Calculated properties

Formula & Space group & Case & Theory & Remark & Result \\
\hline
cubic IrAgCuAl & F-43m & - & DFT-LDA & - & DOS within ~0.2 eV of EF 0.345 states/eV per atom; Fermi-surface average of vF 7.595 10⁵ m/s; G_Hill 35.23 GPa; VRH-averaged elastic modulus E 99.86 GPa; C11 202.9 GPa; C12 200.4 GPa \\
monoclinic ZrSeTe & C2/m & +1.6% uniaxial strain along [100] & rVV10 & - & DOS within ~0.2 eV of EF 0.171 states/eV per atom; total energy per atom referenced to zero strain 0.741 meV/atom; σ_uniaxial (tensile > 0) 0.491 GPa \\
LaAuSn & P63mc & +2% biaxial strain in the (0001) plane & r2SCAN meta-GGA & doubtful: the average over energy may be far from the value at the Fermi level itself, and can even change the other way & DOS within ~0.2 eV of EF 0.211 states/eV per atom \\
tetragonal MgPdGa & I4mm & - & r2SCAN meta-GGA & - & DOS within ~0.2 eV of EF 0.270 states/eV per atom; Fermi-surface average of vF 8.968 10⁵ m/s; intraband plasma frequency ωp (isotropic average) 6.248 eV; basal-plane Drude plasma energy ħω_p 6.648 eV; bare c-axis plasma frequency ωp,c 5.357 eV; ⟨ρλ⟩ (orientational average) 12.01 10⁻¹⁶ Ω m² \\
Ni3InC & Pm-3m & - & DFT (PBEsol) & - & DOS within ~0.2 eV of EF 0.440 states/eV per atom; G_Hill 77.34 GPa; VRH-averaged elastic modulus E 207.0 GPa; C11 359.9 GPa; C12 139.6 GPa; C44 60.86 GPa \\
VTe2 & P-3m1 & - & HSE06 hybrid DFT & - & DOS within ~0.2 eV of EF 0.389 states/eV per atom; spin polarisation in the vicinity of the Fermi level 35.29 %; largest local magnetic moment (spin contribution) 1.943 μ_B \\
hexagonal MoN & P63/mmc & +1.5% uniaxial strain along [0001], other dimensions held & DFT-LDA & - & DOS within ~0.2 eV of EF 0.385 states/eV per atom; total energy per atom referenced to zero strain 5.771 meV/atom; σ_uniaxial (tensile > 0) 12.67 GPa \\
orthorhombic MgTaAu2 & Pmmm & - & DFT (PBEsol) & - & DOS within ~0.2 eV of EF 0.565 states/eV per atom; Fermi-surface average of vF 6.644 10⁵ m/s; G_Hill 51.67 GPa; VRH-averaged elastic modulus E 137.7 GPa; intraband plasma frequency ωp (isotropic average) 6.812 eV; ⟨ρλ⟩ (orientational average) 8.066 10⁻¹⁶ Ω m² \\
rhombohedral ZrTe2 & R-3m & at 3 GPa & r2SCAN+D3(BJ)-ATM+SOC & - & DOS within ~0.2 eV of EF 0.263 states/eV per atom; Fermi-surface average of vF 5.337 10⁵ m/s \\
SrMgZnGa2 & I-4m2 & at 2 GPa & HISS & - & DOS within ~0.2 eV of EF 0.363 states/eV per atom \\
trigonal TiMo2S5Se & P3m1 & - & r2SCAN meta-GGA & - & DOS within ~0.2 eV of EF 0.202 states/eV per atom \\
triclinic ordered Sn0.625Ge0.375 & P1 & - & DFT-LDA & - & DOS within ~0.2 eV of EF 0.281 states/eV per atom \\